Compound	Symmetry	Theory	Remark	Debye temperature from elastic constants [K]
PbCu$_{2}$SeTe$_{2}$	No. 36	DFT-PBEsol	-	128.0
Sn$_{2}$TiHf$_{3}$	No. 42	DFT-PBEsol	-	293.3
MnCd$_{3}$Se$_{4}$	No. 160	HSE12s	not the ground state	197.1
GaAl4PAs4	Imm2	PET-MAD-S 1.6 (machine-learned potential)	-	388.6
Sc$_{2}$NS	No. 166	DFT-PBEsol	-	699.6
MoTaCN	No. 44	DFT-PBEsol	-	709.3
Zr2NbRuN4	Pmm2	DFT-PBEsol	-	448.4
WYN$_{3}$	No. 11	DFT-PBEsol	-	331.1
Ag$_{2}$YLa	No. 225	DFT-PBEsol	-	190.2
CuScTe$_{2}$	No. 113	hybrid DFT (HSE06)	-	244.1
LiNa$_{2}$BrI$_{2}$	No. 63	DFT-PBEsol	-	187.1
ZnCd$_{4}$Mg$_{2}$S$_{7}$	No. 160	DFT-PBEsol	-	254.6
Mg4SSeTe2	No. 156	DFT-PBEsol	-	210.9
ZnHgCd$_{2}$S$_{4}$	No. 115	DFT-PBEsol	-	222.7
RhRb$_{2}$CsF$_{6}$	No. 148	DFT (LDA)	-	144.2
SrBa$_{2}$S$_{3}$	No. 164	DFT (r2SCAN)	-	276.8
Al$_{2}$CO (aluminium monoxycarbide)	No. 115	PET-OMat-S (machine-learned potential)	-	855.9
MoRh2Al	P4/mmm	hybrid DFT (HSE06)	-	547.8
InScOSe$_{2}$	No. 129	hybrid DFT (HSE06)	-	238.8
Al$_{2}$InBSb$_{4}$	No. 156	DFT-PBEsol	-	253.9
LaSi$_{2}$TaO$_{8}$	No. 82	DFT-PBEsol	-	485.3
Hf2Nb2CN3	Pmmm	DFT (r2SCAN)	-	588.9
SrHfNb2O8	C2/m	DFT-PBEsol	-	304.7
CaMgPt2O6	R3	DFT-PBEsol	-	431.6